First-principles data

Within DFT (r2SCAN), Ba7Co6O19 in C2/m is found to have a formation energy of -2.06 eV per atom.

Within DFT (r2SCAN), a Ti5NbC4(001) slab in C2/m is found to have a work function of 3.10 eV.

Within DFT (r2SCAN), Hf3FeN in Cmcm is found to have a formation energy of -0.89 eV per atom.

ScPtZn2 in Pmmn was studied in DFT (r2SCAN), where its shear modulus equals 47 GPa and its Young's modulus equals 126 GPa.

U2TcN2 in I4/mmm was studied in DFT (r2SCAN), where its magnetic moment equals 0.59 μB per atom.

La6Ir3Ga in P2_1/m was studied in DFT (r2SCAN), where its shear modulus equals 15 GPa and its Young's modulus equals 42 GPa.

Within DFT (r2SCAN), alpha-Hf2O(PO4)2 in C2/m is found to have a shear modulus of 55 GPa and a Young's modulus of 138 GPa.

Ti3Ge in I-4 was studied in r²SCAN+rVV10, where its shear modulus equals 66 GPa and its Young's modulus equals 170 GPa.

Within DFT (r2SCAN), ZrCr5P3 in P21/m is found to have a density of 6.08 g/cm³, an energy above competing phases of 9 meV/atom, a cohesive energy of 4.31 eV/atom and a states at Fermi level of 0.64 per eV per atom.

Within r²SCAN+U, CaV4O10 in P-1 is found to have a bulk modulus of 100 GPa.

Within DFT (r2SCAN), La4PdCu3 in Pmm2 is found to have a density of 7.00 g/cm³, an energy above competing phases of 16 meV/atom, a cohesive energy of 4.26 eV/atom and a states at Fermi level of 0.83 per eV per atom.

Within BEEF-vdW, on RPBE's structures, a Ba2Zn6Ge3(10-10) slab in P-62m is found to have an adsorption energy of O by BEEF-vdW of -1.16 eV.

ZrTi2O6 in P1 was studied in HSE06 with spin-orbit coupling, where its calculated band gap equals 4.38 eV.

Within DFT (r2SCAN), the (0001) surface of Ti6N in R-3 is found to have a surface energy of 2.44 J/m².

Within DFT (r2SCAN), the (22-3) surface of Mg8Ga16Si8SbAs31 in Cm is found to have a surface energy of 0.71 J/m².

Li2ReBr6 in P-31m was studied in r²SCAN+rVV10, where its volume equals 25.6 Å³ per atom.

Within DFT (PBEsol), TiAg3 in P4/nmm is found to have a bulk modulus of 121 GPa.

a rock-salt TaC(100) slab (slab: large) was studied in the study of adsorption in BEEF-vdW (on RPBE's structures), where its spread of the adsorption energy of CO over BEEF-vdW's ensemble equals 0.14 eV.

Within r²SCAN+rVV10, V5Mo4Al in P4/mmm (remark: 56% if the elements aren't told apart) is found to have a share of the equilibrium shape on its main form of face of 28 %.

a NiCuSb2(10-10) slab in P-3m1 was studied in the study of adsorption in BEEF-vdW (on RPBE's structures), where its spread of the adsorption energy of OH over BEEF-vdW's ensemble equals 0.13 eV, its spread of the adsorption energy of Cl over BEEF-vdW's ensemble equals 0.13 eV and its spread of the adsorption energy of Cl less that of OH over BEEF-vdW's ensemble equals 0.05 eV.

Within hybrid DFT (HSE06), Lu2ZrO5 in C2/c is found to have a volume of 13.7 Å³ per atom.

Within DFT (r2SCAN), Ba2IrO6 in Fm-3m is found to have a calculated band gap of 0.00 eV.

Pr2W3O12 in C2/c was studied in DFT (r2SCAN), where its energy of a vacancy of O in a face equals 4.75 eV.

ScMoB4 in P6/mmm was studied in DFT (r2SCAN), where its shear modulus equals 221 GPa and its Young's modulus equals 512 GPa.

Within DFT (r2SCAN), Ca3Bi2Ge3O12 in Ia-3d is found to have a bulk modulus of 110 GPa.

Within r²SCAN+rVV10, Ta3O6N in Cm is found to have a density-of-states mass of the electrons of 1.27 mₑ, a density-of-states mass of the holes of 12.73 mₑ, an electron mass in the lightest direction of 0.42 mₑ, an electron mass in the heaviest direction of 4.35 mₑ, an electrons' distance to the next band at their edge of 0.67 eV and a holes' least distance to the next band, among the states near their edge of 0.09 eV.

Within r²SCAN+rVV10, Sb(BF4)F4 in Cmcm is found to have a magnetic moment of 0.00 μB per atom.

Within r²SCAN+rVV10, Hf3Ti7Ga3Sb3 in P-62m is found to have a shear modulus of 67 GPa and a Young's modulus of 172 GPa.

Within DFT (r2SCAN), the (100) surface of SrAu2Se2 in I41/amd is found to have a surface energy of 0.39 J/m².

Within DFT (r2SCAN), Ti4Ga5Sn in P4/m is found to have a magnetic moment of 0.00 μB per atom.

Within DFT (r2SCAN), the (01-12) surface of HfRu3Ga2 in P-3m1 is found to have a work function of 4.54 eV.

SrCaNi2Zn2 in Pmc21 was studied in DFT (r2SCAN), where its shear modulus equals 22 GPa and its Young's modulus equals 59 GPa.